Computed values

## RbCsTe3 [Cmc21, #36], (110) slab, 6.8 Å thick
r2SCAN results
electron affinity: 2.62 eV

## MgS2 [Pa-3, #205], (001) slab, 9.1 Å thick
PBEsol results
electron affinity: 3.30 eV

## Pd2MnO6 [P-31m, #162], neutral vacant oxygen site (Va(O)), 27-atom host supercell
DD-RSH-CAM results
calculated widest gap near the Fermi level: 1.109 eV
calculated gap between filled and empty levels: 1.109 eV
net spin moment of the cell: 9 μB
largest spin moment on one atom: 3.205 μB

## ZnCu [Fd-3m]
SevenNet-0 (machine-learned potential) results
formation energy: -0.06 eV per atom
experimental value: ZnCu (β′, Pm-3m): formation enthalpy -23.45 kJ/mol (298 K)